Computed values

the conversion of adsorbed NH2 and adsorbed oxygen into adsorbed NH and adsorbed OH on W(110) was studied in harmonic transition-state theory on r2SCAN+rVV10//rev-vdW-DF2 (remark: the same calculation in rev-vdW-DF2 missed its lab check on barriers), where its base-10 logarithm of the per-site forward rate constant in s⁻¹ at 200 °C and unit coverages equals 2.7, its base-10 logarithm of the per-site forward rate constant in s⁻¹ at 300 °C and unit coverages equals 4.5, its base-10 logarithm of the per-site forward rate constant in s⁻¹ at 400 °C and unit coverages equals 5.8 and its base-10 logarithm of the per-site reverse rate constant in s⁻¹ at 300 °C and unit coverages equals 6.1. Within r2SCAN+rVV10//rev-vdW-DF2, the (100) surface of PdAl [P213] (outer planes as cut: AlPd/AlPd/Al/Pd at depths of 0.0/1.5/2.4/2.5 Å) (remark: not checked against measurements) is found to have a workfunction of 4.60 eV. A suspended (10-10)-oriented film, 1.41 nm in thickness, of Ru [No. 194] (12-atomic-layer slab, Ru-terminated on both sides with an unrelaxed first interlayer spacing of 0.78 Å) was studied in r2SCAN (remark: this method missed its lab check on elements' work functions; magnetic here, unlike the bulk, perhaps spuriously), where its work function equals 4.77 eV. Within HSE06, P incorporated on the O sublattice in GaInO4Zn [No. 10] (Ga and Zn ordered in rows, charge +2, spin 1/2, on the O site with 2 Ga and 2 Zn at a mean 2.03 Å, about C1 symmetry, nucleus: In with 6 O at 2.06 to 2.38 Å, 3.06 Å from the atom with the most spin) (remark: this charge is never the stable one; the isotropic part lacks core polarization) is found to have an A(¹¹⁵In) principal value (smallest in magnitude) of 72.3 MHz, an intermediate-magnitude principal value of the ¹¹⁵In hyperfine tensor of 73.2 MHz and a largest-magnitude principal value of the ¹¹⁵In hyperfine tensor of 89.8 MHz. ZrCl2(OAc)⁻ formation by electron attachment to gas-phase ZrCl3(OAc) with loss of a neutral chlorine atom was studied in PBE0-D3(BJ)//ωB97X-D3(BJ) (remark: not checked against measurements; a ground state's spin is unsure), where its thermodynamic threshold (T = 0 K) equals 3.82 eV. The reaction OH* + HexSH → C6H13S* + H2O (HexSH = hexanethiol) on amorphous HfO2 film surface with an areal OH density of 6.7/nm² (slab cell with a surface area of 1.19 nm²) was studied in r2SCAN+rVV10 (remark: not checked against measurements; one patch of a glass that a learned potential made), where its ΔE_r for forming the adsorbed products from the non-interacting reactants equals -1.24 eV, its ΔE_r for non-interacting reactants going to non-interacting products equals -0.37 eV and its byproduct desorption energy, E_des equals 0.87 eV. Within r2SCAN+rVV10, a surface Cu atom (bonded to 9 Cu, and to C and Al of the adsorbate; 0.3 Å above the adsorbate-free surface's top heavy atom) beside intact adsorbed AlEt3 on pristine copper (111) substrate (areal coverage of 1.14 per square nanometer) is found to have a smallest bond length d(Cu–Cu) of 2.55 Å, a longest Cu–Cu bond of 2.70 Å, a Cu–C(ads) bond length of 2.16 Å and a Cu–Al(ads) bond length of 2.53 Å. the gas-phase reaction InH2(NCO) → InH + HNCO was studied in CCSD(T)//PBE0-D3(BJ) (remark: not checked against measurements), where its single-step enthalpy barrier at 298 K equals 197.2 kJ/mol.